## HfSnS4 (space group P-4m2), at 1.5 GPa
PBE results
V/N: 22 Å3/atom

## δ1-molybdenum mononitride, +2% strain along the [1-100] axis, no transverse cell relaxation
PBEsol results
mean NN distance: 2.175 Å
distance from molybdenum to the closest atom in its first coordination shell: 2.175 Å
first-shell Mo bond distance (max.): 2.190 Å